Computed values

Si-Br bond cleavage in Si(SiH3)3-Br (cluster model of halogen-etched Si) by aqueous HF2⁻, microsolvated with 1 extra H2O, 1 mol·L⁻¹ etchant, associative (via adduct)
functional: PBE0-D3(BJ)/SMD//B3LYP-D4
remark: this method missed its lab check; rough, as its top isn't a saddle; with so few waters the barrier may be far off
Δ‡G at 25 °C (greatest increase from the reactants or any preceding local minimum): 36.3 kJ mol⁻¹
log10 of the pseudo-first-order Eyring rate constant per bond in s⁻¹ at 25 °C and 1 mol/L etchant: 6.4

an O vacancy near the interface of amorphous SiO2 on β-Ga2O3(010), 3.1 Å into the amorphous SiO2 from interface 1, at a site bonded to 2 Si
functional: HSE
remark: one site in one model
net spin polarization N↑ − N↓ in charge state +2: 0.00 μ_B
minimum Si–Si distance across the vacancy (q = +2): 4.64 Å

interstitial H near the interface of ZrO2/SiO2 on Si(001), 2.1 Å into the amorphous SiO2 from interface 2, the first interface of SiO2 with ZrO2, bonded to 1 O at charge +1, bonded to 1 Zr at charge -1
functional: HSE
remark: one site in one model; one charge is only metastable; this method missed its lab check; includes rebonding
ΔQ between the relaxed geometries of charge states +1 and 0: 7.0 amu^½ Å

a bilayer of GaSe-type In2SSe (S-In-In-Se from the bottom) with its upper layer shifted 7/12 of the cell's long diagonal from AbbA AccA stacking, sites lettered from the bottom, anions in capitals, AbbA BaaB is at 1/3
functional: r²SCAN+rVV10
remark: not checked against measurements
ΔE w.r.t. AbbA BaaB stacking: 12.92 meV per unit cell
distance from the top atomic plane of the lower layer to the bottom atomic plane of the upper layer: 3.140 Å
Δφ (electrostatic potential in vacuum, above minus below): 328.9 mV

CaO (100) surface (Fm-3m), 16.8 Å slab model cleaved across an interlayer gap of 2.40 Å, relaxed with (1×1) periodicity, each face ending in Ca and O atoms
functional: r²SCAN
remark: may be a surface state
ionization energy from the highest occupied level: 4.24 eV

ordered Hf0.5Zr0.5O2 (Pc), Rh_Hf center, polar o-phase, alternating Hf and Zr (001) layers, charge state +1, total spin S = 1, near-C1 point symmetry
functional: r²SCAN on HSE06 geometries
sum of Hf atomic spin populations: 0.00 electrons
sum of O atomic spin populations: 0.93 electrons
sum of Rh atomic spin populations: 1.05 electrons
sum of Zr atomic spin populations: 0.01 electrons

third intermediate in the aqueous cleavage of the Si-O bond of Si(C(CH3)3)(OH)2-OSiH3 (a cluster model of a low-k film or a silane's monolayer) by H3PO4, 3 further explicit waters, etchant at 1 mol/L, associative path; at this point: adduct
functional: ωB97M-V/SMD//B3LYP-D4
bond order (Wiberg) of the Si–O linkage to the departing fragment: 0.30
IAO partial charge of the central Si: 1.76 e
charge of the departing O atom in the intrinsic atomic orbital basis: -0.84 e

monoclinic ZrO2 (P21/c), Ca on Zr's site next to Ta on Zr's site, charge -2, spin 1/2, about C1 symmetry, nucleus: O with 1 Ta at 2.03 Å and 2 Zr at 2.08 to 2.14 Å, 2.03 Å from the atom with the most spin
functional: r²SCAN on HSE06 geometries
remark: in a test radical the isotropic part was over 25% off the all-electron value
¹⁷O Fermi contact term: 0.20 MHz
A_dip(¹⁷O) (A∥ = A_iso + 2A_dip): -2.35 MHz